DFT results

[r2SCAN meta-GGA] nickel trialuminide (Pnma, orthorhombic), Fe3C-type structure (c < a < b), (010)[100] shear, other stress components relaxed: distance between the Ni-Al neighbours that the load stretches most (at 0% shear strain) = 2.457 Å, distance between the Ni-Al neighbours that the load stretches most (at 1.4% shear strain) = 2.468 Å, distance between the Ni-Al neighbours that the load stretches most (at 3.5% shear strain) = 2.487 Å, distance between the Ni-Al neighbours that the load stretches most (at 7% shear strain) = 2.524 Å, distance between the Ni-Al neighbours that the load stretches most (at 10.5% shear strain) = 2.568 Å, distance between the Ni-Al neighbours that the load stretches most (at 14% shear strain) = 2.621 Å